Simulation summary

We ran HSE06 on Y3GeO7 in C222_1 and found that its optical dielectric constant is 4.59, its refractive index n is 2.14, its n_max − n_min is 0.507, its normal-incidence reflectance below the band gap is 0.132 and its electronic polarizability αe is 18.0 Å³ per formula unit.
We ran r2SCAN and r2SCAN+rVV10 on BaAgBSe3 in C2/m (remark: has imaginary modes) and found that its highest polar LO phonon frequency is 766 cm^-1.
When PdCa3 in Pnma is calculated with r2SCAN, the mean vibrational wavenumber of the Ca sublattice is 136 cm^-1 and the mean vibrational wavenumber of the Pd sublattice is 71 cm^-1.
We ran r2SCAN+rVV10 on Y2GeTe4 in C2/m (T/K = 300) and found that its percentage ratio of third-order to harmonic forces under classical thermal sampling is 22, its 100 × τ_4ph⁻¹/τ_total⁻¹ for heat-carrying modes is 15 and its coherence contribution to lattice thermal conductivity in percent is 21.